polar orthorhombic Hf0.5Zr0.5O2(111) thin film (space group Pca2_1) with iridium (111) top and bottom electrodes shorted together, 6 cation planes thick, ordered alloy, fcc Ir strained to fit the film, abrupt single-domain model, polarization counted from cubic fluorite, polarized from bottom to top, with one O vacancy just under cation plane 2 from the bottom (by its place in the cubic fluorite), on a site that is threefold in the bulk, one per 45 Å², neutral cell by RPBE on r²SCAN+rVV10 geometries (remark: not checked against measurements; includes a local reversal of the film's polarization; the defect may be spread over several sites) => energy of vacancy formation (uncorrected, O2 reservoir at 0 K) 3.85 eV